{"formula": "Li5Cd2In2Bi5", "sg": "C2/m", "case": "(60-1) surface", "xc": "r2SCAN+rVV10", "work function Φ [eV]": 3.97}